First-principles data

GGA-PBE gives Ni4HCl [P2/m] a density of 6.087 g/cm³, a mean distance to the nearest neighbour of 1.889 Å, a lattice constant a of 4.002 Å, a lattice constant b of 2.808 Å, a lattice constant c of 6.837 Å and a β of the conventional cell of 105.6 °.
GGA-PBE predicts that Hf2WC3 [I4/mmm] has a density of 13.54 g/cm³, a mean distance to the nearest neighbour of 2.229 Å, a lattice constant a of 3.224 Å, a lattice constant c of 13.61 Å and a mean distance from the Hf site to its 6 nearest neighbours of 2.287 Å.